crystal & space group & system & method & remark & result \\
\hline
amorphous Ga-Zn oxide (Ga:Zn = 5:1) & - & Ga atom (bonded to 4 O at 1.78 to 1.90 Å), defect-free, quenched sample 1 & HSE06 on r2SCAN geometries & such values missed their lab check; a learned potential made the glass; the sign means little, as η is near 1 & ⁷¹Ga quadrupole coupling C_Q (eQV_zz/h) -16.9 MHz \\
gas-phase reaction GeMe3(OCH2CF3) → GeMe3 + OCH2CF3 & - & - & r2SCAN-D4//PBE0-D3(BJ) & not checked against measurements & BDE_298 381.5 kJ mol⁻¹ \\
the gas-phase reaction Ir(acac)(chd) + NH3 → Ir(NH2)(chd) + Hacac & - & acac: acetylacetonato, chd: 1,3-cyclohexadiene & r2SCAN-D4//PBE0-D3(BJ) & not checked against measurements & enthalpy of reaction at 298 K 99.5 kJ mol⁻¹ \\
metal-insulator-metal stack (amorphous Al2O3, Mo(110) electrodes, O excess of 6.2 atoms/nm²) & - & O atom (bonded to 3 Al at 1.76 to 2.03 Å; 2.7 Å from the defect's centre; 5.3 Å into the amorphous Al2O3 from the electrode's outer plane) at interstitial O (3.5 Å into the amorphous Al2O3 from the electrode's outer plane) in a stack & DFT-r2SCAN & one small model of the interface; the stack has a lower, rebuilt form; includes a wider rearrangement of the stack & q_Bader(O) in the ground state -1.71 e; on-site electron population difference, core-hole state minus ground state, in bands within ~1 eV of EF 0.00 \\
I adsorbed on free-standing single-layer 2H-MoS2 & - & - & r2SCAN+rVV10 & such values missed their lab check & (+1/0) charge transition level above the VBM 0.11 eV; (+1/0) charge transition level below the CBM 1.66 eV; Fermi-level position of the +1/0 charge-state transition, with the vacuum level as zero -6.05 eV; (0/−1) charge transition level above the VBM 1.44 eV; (0/−1) charge transition level below the CBM 0.33 eV; Fermi-level position of the 0/-1 charge-state transition, with the vacuum level as zero -4.72 eV \\
a 5-atom Ag cluster on bare β-Mo2N(001) & - & lowest form found, unreacted with the surface & DFT-PBEsol & the same calculation in r2SCAN+rVV10 missed its lab check & energy gain per atom on clustering of isolated adatoms (positive if clustering is favourable) 0.13 eV; single-atom removal energy, referenced to an isolated adatom on the surface 0.49 eV; E_f/atom, referenced to the bulk metal 0.06 eV; cohesive energy per atom of the adsorbed cluster, including its bonding to the surface, vs. free atoms (positive = bound) 3.03 eV \\
amorphous CaMgSi2O6 network & - & reaction Si-O + H2O → Si-OH + H-O of one molecule with one Si-O bond, at one 1.61 Å bond picked for a low transition state, with the attacked Si bonded to 4 O, and the leaving O to 1 Si and 3 Ca at angles of 94°, 105° and 136° to the bond & transition-state theory on r2SCAN+rVV10 & not checked against measurements; a learned potential made the glass; other bonds change too; may be several orders of magnitude too high; the search is unsure in glasses with a metal; the highest of 2 saddles; includes the molecule's move from another atom, where it may react more easily; the attacked bond doesn't fully break; no tunnelling or back reaction & log10(k/s⁻¹) at 25 °C, with the molecule already next to the bond -4.2 \\
the transition state for diffusion of N into the Si-terminated tetragonal MoSi2(112) surface & - & 1.2 N atoms/nm², between its most stable site up to 2.15 Å deep and that 2.15 to 4.3 Å deep & rev-vdW-DF2 & - & N z-coordinate relative to the top atoms of the clean slab (positive towards vacuum) -2.88 Å; shortest N–Si distance 1.81 Å; shortest N–Mo distance 1.98 Å; q_Bader(N) -2.02 e \\
aqueous GeH(GeH3)F–H + H2O reaction (Ge–H cleavage, germanium cluster model) & - & 3 further explicit waters, in pure water, associative path & LC-ωPBE-D3(BJ)/SMD//B3LYP-D4 & this method missed its lab check; the change with temperature is unreliable; ωB97M-V's barriers for Ge and SiGe are far above those from measured etch rates & log10 of the Eyring rate constant per bond (s⁻¹) in pure water at 80 °C -9.3; log10 of the Eyring rate constant per bond (s⁻¹) in pure water at 160 °C -6.8 \\
gaseous Zr(OMe)4 & - & name: tetramethoxozirconium & B2GP-PLYP-D3(BJ)//ωB97X-D3(BJ) & not checked against measurements & vertical ionisation energy (VIE) 9.59 eV; adiabatic ionization potential 9.04 eV \\
SiH3SiH2SiH2* → SiH3SiH2* + SiH2* on Si-terminated PtSi(011) (b < a < c) & - & - & r2SCAN+rVV10//rev-vdW-DF2 & not checked against measurements & ΔE of reaction with adsorbates at infinite separation -0.58 eV \\
YPdSn & Pnma & r2SCAN structure, axes b < a < c & LAK + Boltzmann transport with a constant mean free path & not checked against measurements & transverse orbital magnetoresistance Δρ/ρ at Bλ = 100 T nm (averaged over three axes) 2.4 %; transverse orbital magnetoresistance Δρ/ρ at Bλ = 1000 T nm (averaged over three axes) 47 %; orbital Δρ/ρ (B ∥ I, three-axis average, Bℓ = 100 T nm) 1.4 %; orbital Δρ/ρ (B ∥ I, three-axis average, Bℓ = 1000 T nm) 25 % \\
amorphous In-Ga-Zn oxide (In:Ga:Zn = 1:3:6) & - & Zn atom (bonded to 5 O; to 4 O without the defect; 2.52 Å from the defect) at interstitial H (charge -1; as a hydroxyl; nearest metals Ga at 2.3 Å, Zn at 2.4 Å, Zn at 2.5 Å, Zn at 2.6 Å and Zn at 2.6 Å) & HSE06 on r2SCAN geometries & such values missed their lab check; a learned potential made the glass; metals trap two of the electrons, and in HSE06 such forms are almost never as stable as charge +1; includes a lasting rearrangement of the glass & ⁶⁷Zn quadrupole coupling constant (C_Q) 13.1 MHz \\
carbon-doped oxide (SiCOH) with one CH3 for every three Si (amorphous Si30C10O55H30 model) & - & reaction Si-O + HCl → Si-Cl + H-O of one molecule with one Si-O bond, at one 1.63 Å bond picked as typical, with the attacked Si bonded to 3 O and 1 C, and the leaving O to 2 Si at an angle of 144° to the bond & PBE0-D3(BJ) on r2SCAN+rVV10 geometries & the same calculation in r2SCAN+rVV10 missed its lab check on reaction energies; the glass is a bond-switching model & reaction energy relative to the gas-phase molecule and the pristine glass (negative = exothermic) 1.12 eV \\
bare (001) surface of C54-TiSi2 & - & N atom (bonded to N, and to Si and 2 Ti of the surface; one of 2 alike) of intact adsorbed N2, coverage 0.64 per nm² & RPBE ΔSCF on r2SCAN+rVV10 geometries & its lab check passed, but had no case like this; the thin slab distorts; the surface is metastable, as it has a lower form; a bond of the surface opens & N 1s binding energy (referenced to the Fermi level, calibrated to one measured line) 398.10 eV \\
one K atom on free-standing monolayer 1T-HfSe2 with one Se vacancy in the upper face & - & - & RPBE on r2SCAN+rVV10 geometries & not checked against measurements; may not be converged & out-of-plane diffusion barrier across the sheet from the top side, from the landing site 4.63 eV; energy barrier for penetration through the sheet from below, measured from the landing site 4.63 eV \\
a (110) superlattice of rock-salt SrO and BaO & - & 2 and 1 cation planes in turn, stress-free, space group Immm, pseudocubic axes a ≤ b & DFT-PBEsol & not checked against measurements & lattice parameter a 5.249 Å; unit cell parameter b 5.249 Å; c lattice parameter 5.261 Å; cell volume divided by the number of formula units 36.25 Å3; largest departure of a unit-cell angle from 90° 0.4 ° \\
TiBr2 on the mixed nitrogen/titanium-terminated TiN (100) surface & - & - & rev-vdW-DF2 & - & shortest Ti-N distance (adsorbate Ti, surface N) 1.89 Å; shortest Ti(adsorbate)–Ti(surface) bond length 2.97 Å; shortest Br-Ti distance (adsorbate Br, surface Ti) 2.81 Å; Ti-Br bond length of the adsorbed species 2.44 Å \\
NiAl & Pm-3m & Na at the Ni position (Na_Ni), rich limits set by the pure elements or spontaneous vacancies, ignoring other compounds & DFT-r2SCAN & not checked against measurements & Na impurity formation energy in the Ni-rich limit, referenced to bulk Na 3.39 eV; Na impurity formation energy in the Al-rich limit, referenced to bulk Na 2.33 eV \\
the aqueous cleavage of the Y-O bond of Y(OH)2(H2O)-OSi(OH)3 (a cluster model of a silicate of Y) by OH⁻ & - & 3 further explicit waters, etchant at 1 mol/L, hydrolysis & PBE0-D3(BJ)/SMD//B3LYP-D4 & this method missed its lab check; the metal has fewer neighbors than in many solids, so may react far more easily than its film; the metal may hold too few waters; ωB97M-V's barriers on metals are below measured ones; forms with a further bridge, which can be much lower, were left out & ΔG‡(25 °C, largest rise from reactants or any earlier minimum) 24.5 kJ mol⁻¹; log10 of the Eyring rate constant per bond (s⁻¹) at 25 °C and 1 M etchant 8.5 \\
Y3Ag3Ga8 & Immm & r2SCAN structure, axes a < b < c & LAK & - & Sharvin conductance per unit area through the (111) plane 0.243 ×10¹⁵ S/m² \\
hydroxylated monoclinic ZrO2(-111), with 4.5 bridging OH per nm² & - & bis(ethylcyclopentadienyl)ruthenium adsorbed on a full inhibitor layer of butylphosphonic acid (bound by BuPO3H2 + OH* → PC4H10O3* + H2O; 4.5 per nm²), 1.33 nm² cell, gas at 10 Pa & transition-state theory on rev-vdW-DF2//r2SCAN+rVV10 & not checked against measurements; the reference layer relaxed to a lower form; with estimated vibrations & log10(equilibrium coverage) of the molecularly adsorbed species at 250 °C, as a fraction of sites and with reactions neglected -8.4 \\
gas-phase reaction ScCl3(PMe3) → ScCl3 + PMe3 & - & - & a collision-limit estimate on r2SCAN-D4//PBE0-D3(BJ) & not checked against measurements & log10 k∞ (s⁻¹), upper bound, 200 °C 1.3; log10 k∞ (s⁻¹), upper bound, 300 °C 4.3; log10 k∞ (s⁻¹), upper bound, 400 °C 6.4 \\
gas-phase reaction Hf(iPr)4 → Hf(iPr)3 + iPr & - & - & a collision-limit estimate on CCSD(T)//PBE0-D3(BJ) & not checked against measurements & log10 k∞ (s⁻¹), upper bound, 200 °C -13.6; log10 k∞ (s⁻¹), upper bound, 300 °C -7.6; log10 k∞ (s⁻¹), upper bound, 400 °C -3.4 \\
the reaction CH2CNHCH* → CH2CNHC* + H* on Co(0001) & - & - & r2SCAN+rVV10//rev-vdW-DF2 & not checked against measurements & ΔE of reaction with adsorbates at infinite separation 0.18 eV \\
gas-phase dissociation CH2=CHCN⁺ → C2H3⁺ + CN & - & parent molecule: acrylonitrile & ωB97M-V//ωB97X-D3(BJ) & not checked against measurements & 0 K dissociation energy 3.75 eV \\
gas-phase dissociative ionization e⁻ + HiPr-amd → (CH3)2CHNHC(CH3)NC(CH3)2 + H⁺ + 2 e⁻ & - & parent molecule: N,N'-diisopropylacetamidine & r2SCAN-D4//ωB97X-D3(BJ) & - & thermochemical threshold at 0 K 17.02 eV \\
V_O near the a-SiO2/a-InGaZnO4 interface & - & 2.2 Å into the amorphous InGaZnO4 from interface 1, at a site bonded to 1 Ga + 1 In + 1 Zn & TASK & one site in one model; a metastable level in HSE06; the glass itself may hold the carrier; a lower structure may be missing; the same calculation in HSE06 missed its lab check & +2/+1 CTL referenced to the VBM of amorphous InGaZnO4 2.26 eV \\
W(NtBu)2(NMe2)2 adsorbed on hydroxylated α-Al2O3(0001), with 15.3 bridging OH per nm² & - & coverage 0.73 per nm², intact & r2SCAN+rVV10 & - & energy cost of deforming the surface to its adsorbed geometry 0.01 eV; adsorbate deformation energy 0.06 eV; interaction term of the adsorption energy, with adsorbate and surface in their deformed geometries -1.12 eV; non-local dispersion part of the adsorption energy -0.76 eV \\
H_i defect in amorphous In-Ga oxide, cation ratio In:Ga = 1:1 & - & 180-atom sample no. 4 & HISS & a learned potential made the glass; the activation energy is too high, to judge by measurements & macroscopic migration barrier, highest saddle on the easiest long-range path minus deepest-site energy, q = +1 1.59 eV \\
disordered RuO2 layer on Ru(0001), with 3.8 OH per nm² (a model of ruthenium's native oxide) & - & reaction MoCl5 → MoCl4* + Cl* at a full inhibitor layer of (dimethylamino)trimethylsilane (bound by SiMe3(NMe2) + H* → SiC3H9* + C2H7N; 2.5 per nm²), less one molecule per cell,, 1.57 nm² cell, gas at 10 Pa & transition-state theory on optB88-vdW//r2SCAN+rVV10 & not checked against measurements; its electronic state is in doubt; one patch of a glass that a learned potential made; with estimated vibrations & Ea(from adsorbed state, 400 °C) in the Arrhenius rate law 0.29 eV; decadic logarithm of the rate coefficient in s⁻¹ for reaction out of the adsorbed state at 400 °C 11.1; log10(k_−1/s⁻¹) for the reverse step at 400 °C 12.7; log10 of the gross forward rate per site in s⁻¹ at 400 °C, not corrected for the reverse reaction 4.1 \\
InGaZnO4 (amorphous, quench rate = 270 K/ps) & - & Ga atom (bonded to 4 O; 3.65 Å from the defect) at an O vacancy holding one H (charge +1; as H on metal; the missing O was bonded to 1 In, 1 Ga and 2 Zn; nearest metals Ga at 1.9 Å, In at 2.2 Å, Zn at 2.3 Å, Zn at 2.5 Å and Zn at 3.6 Å) & LAK on r2SCAN geometries & such values missed their lab check; a learned potential made the glass; includes a lasting rearrangement of the glass & ⁷¹Ga quadrupole coupling C_Q (eQV_zz/h) -16.0 MHz \\